Computed values

ordered GaP0.75As0.25 [Cm, No. 8], uniaxial strain ∥ [010]: +1.5%
functional: PBEsol
calculated direct gap E_g,dir: 1.045 eV

Hf3ZrO8 [Amm2]
functional: PBE
ρ_calc: 9.239 g cm⁻³
average nearest-neighbour interatomic distance: 2.066 Å

BaSrZrPbO6 [Pmm2, No. 25]
functional: r2SCAN
atomic volume: 15 Å³/atom

K2TaSbO6 [Fm-3m, No. 225]
functional: PBE
average electron effective mass: 0.35 mₑ

ordered InSe0.5S0.5, sheet
functional: PBEsol
CBM depth below vacuum: 4.4 eV

Cd2WMoO8 [P2], -2.4% uniaxial strain along [001]
functional: PBE
atomic volume: 13 Å³/atom

InGaS3 [Cm, No. 8], (010)-plane biaxial strain: +1.5%
functional: LDA
atomic volume: 21 Å³/atom

LiOH [P4/nmm, No. 129], (001)-plane biaxial strain: +2%
functional: LDA
average electron effective mass: 0.66 mₑ